Simulation summary

When a substitutional tungsten impurity at the gallium site in cubic GaP (q = +1, spin state 2S = 2) is calculated with DFT (r2SCAN), the W–P distance to the 4 nearest P neighbors is 2.36 Å and the W–P bond-stretching force constant (4 nearest P neighbours) is 10.9 eV/Å².